formula  case  method  remark  result
the aqueous cleavage of the Si-O bond of Si(CH3)2(OH)-OSi(OH)3 (a cluster model of a low-k organosilicate) by F⁻ with NH4⁺  3 further explicit waters, etchant at 1 mol/L, its parts already together, associative path  ωB97M-V/C-PCM//B3LYP-D4  this method missed its lab check; the change with temperature is unreliable  log10 of the Eyring rate per bond in s⁻¹ (80 °C, 1 mol/L of preassociated etchant) 1.1
Si–Si oxidation reaction between the ClO⁻ anion and the SiF3–SiH3 molecular cluster model of silicon in water  stepwise oxidative pathway, 1 M etchant, 3 added explicit waters  ωB97M-V/C-PCM//B3LYP-D4  this method missed its lab check; the change with temperature is unreliable; only the oxidant's O transfer was searched, and its Cl transfer may be much faster  log10 of the Eyring rate per bond in s⁻¹ (80 °C, 1 mol/L of etchant) 3.6